First-principles data

We ran PBEsol + non-self-consistent spin-orbit coupling on rescaled r2SCAN geometries on a self-supporting film (orientation (110), thickness 0.63 nm) of PtAl2 (platinum dialuminide) (Fm-3m) (3-atomic-layer film with current flowing along [001] at 300 K) (remark: not checked against measurements) and found that its ballistic conductance per width is 5.15 G₀/nm, its ballistic conductance per cross-sectional area is 0.638 ×10¹⁵ S/m², its ratio to the bulk's ballistic conductance per area is 0.733 and its ratio to the bulk's conductivity (at the same constant relaxation time) is 0.395.